{"compound": "free-standing HfO2 slab (parent phase: polar orthorhombic Pca21, orientation: (001), cation layers: 3)", "system": "polar axis c, 1×2 cell, with 1 × (O²⁻ added on the positive face and O²⁻ taken off on the negative face) per 52 Å² cell", "method": "r²SCAN+rVV10", "remark": "not checked against measurements; the bare film is only metastable; it may have no barrier to the lower form; only metastable", "per-pair energy of adding charges to the surfaces of the bare film (negative means energetically favourable) [eV]": -2.078, "IP − IP_bare (each from the bulk valence band edge and averaged over both faces) [eV]": 0.60}
{"compound": "free-standing Hf0.5Zr0.5O2 slab (parent phase: polar orthorhombic Pca21, orientation: (001), cation layers: 6)", "system": "polar axis c, Hf and Zr in alternate planes, with 1 × (O added as a peroxide) on each face per 26 Å² cell, faces named by its polarization as cut", "method": "LDA on r²SCAN+rVV10 geometries", "remark": "not checked against measurements; the film left that phase as it relaxed, and what it became depends on the search; rough, as the bare film leaves this phase", "reaction energy per O added to the bare film as a peroxide from O2 (negative if favourable) [eV]": -0.304}
{"compound": "a free-standing (100) film of 6 cation layers cut from polar orthorhombic (Pca21) ZrO2", "system": "polar axis c, with 4 H2O taken up on each face per 26 Å² cell", "method": "HSE06 on r²SCAN+rVV10 geometries", "remark": "the same calculation in r2SCAN+rVV10 missed its lab check; the bare film is only metastable", "adsorption energy per H2O relative to the bare film (negative if favorable) [eV]": -0.826}